formula  space group  method  remark  ΔHf [eV atom⁻¹]
MgHf2C  R3m  DFT (PBEsol)  -  -0.50
RbCsTe2  Pmc2_1  WC  doubtful: it includes the strain energy of another functional's geometry  -0.82
SnCd3S2Se2  R3m  AM05  doubtful: it includes the strain energy of another functional's geometry  -0.44
Sr2Ge  Fm-3m  r2SCAN meta-GGA  -  -0.65
ZnHg3Te4  Pm  DFT (PBEsol)  -  -0.19
Ta4CN3  Pmm2  r2SCAN meta-GGA  -  -1.10
Sn2LaSb  P4/mmm  DFT (PBEsol)  -  -0.66
AlCdGeN3  P2_1  r2SCAN meta-GGA  -  -0.62
Zn4CdSTe4  Imm2  DFT-LDA  doubtful: it includes the strain energy of another functional's geometry  -0.47
Al3In5Sb8  Cm  r2SCAN+SOC  doubtful: it includes the strain energy of another functional's geometry  -0.25
Sn2Se5  C2/m  PET-MAD-S 1.6 (machine-learned potential)  -  -0.13
ZnHgMgTe3  Pmm2  DFT-LDA  doubtful: it includes the strain energy of another functional's geometry  -0.44
In2Ge2ScGaTe6  C2  TM  doubtful: it includes the strain energy of another functional's geometry  -0.35
YSeF  P-6m2  PET-MAD-S 1.6 (machine-learned potential)  -  -3.21
Hf2CuNi3Al2  P-4m2  PET-OMat-S (machine-learned potential)  -  -0.57
GeSi13  R3m  r2SCAN meta-GGA  -  0.00